First-principles data

compound	space group	system	functional	result
Tl6SiGeF14	Cmmm, no. 65	+2.4% biaxial strain in the (100) plane	r2SCAN meta-GGA	E_strain 2.856 meV per atom; average in-plane normal stress (+ tensile, − compressive) 1.450 GPa
GaIn2Sc5N8	Cm, no. 8	+0.75% uniaxial strain along [100]	PET-OMAD-S+D3(BJ) (machine-learned potential)	E_strain 0.673 meV per atom; uniaxial stress (tension positive) 2.613 GPa
MgCdTe2	P-4m2	-1.2% uniaxial strain along [001]	DFT (PBEsol)	E_strain 0.344 meV per atom; uniaxial stress (tension positive) -0.247 GPa
MgBaTe2O7	Ama2, no. 40	-1.5% uniaxial strain along [100]	PET-OMat-S (machine-learned potential)	E_strain 1.830 meV per atom; uniaxial stress (tension positive) -2.651 GPa